Simulation summary

NiAl(110) (clean surface), surface Ni atom (bonded to 6 Al and 4 Ni, and to C of the adsorbate; level with the adsorbate-free surface's top heavy atom; Ni-Al 2.47 to 2.56 Å, Ni-Ni 2.83 to 2.92 Å, Ni-adsorbate C 1.94 Å) beside reacted W(CO)6 (split into C5O5W (on Al and Ni) and CO (on Ni)), surface coverage 1.08 nm⁻² by RPBE ΔSCF on r2SCAN+rVV10 geometries (remark: its lab check passed, but had no case like this; other products may be lower) → Ni 2p3/2 core-level binding energy (CLBE, Fermi-level reference, aligned to one measured peak) 853.19 eV, Ni 2p3/2 BE shift from the substrate signal 0.31 eV
bare Pnma-NiSi(010) (shortest cell edge along b), surface Ni atom (bonded to H and 5 Si, and to Si of the adsorbate; 0.2 Å above the adsorbate-free surface's top heavy atom) beside intact adsorbed trisilylamine, surface coverage 0.89 nm⁻² by RPBE ΔSCF on r2SCAN+rVV10 geometries (remark: its lab check passed, but had no case like this; the thin slab distorts; the surface is metastable, as it has a lower form; partly dissociated, with a bond stretched by over 18%; its calibration, in a metal, may not carry over; at best metastable, as a reacted form is lower) → Ni 2p3/2 core-level binding energy (CLBE, Fermi-level reference, aligned to one measured peak) 853.14 eV